Simulation summary

* short-circuited TiN(111)/Hf0.5Zr0.5O2(001)/TiN(111) capacitor with a polar Pca2_1 film and N-terminated electrodes, 8 cation planes thick, ordered alloy, rock-salt TiN strained to fit the film, abrupt single-domain model, polarization counted from cubic fluorite, with 1/2 O added and 1/2 H added for each outermost cation at its top interface, polarized toward the top interface: TASK on r2SCAN+rVV10 geometries (remark: not checked against measurements; an electrode reconstructed; an electrode reconstructed in the reference capacitor) shift of the top interface's electron barrier from the stoichiometric interface's -1.96 eV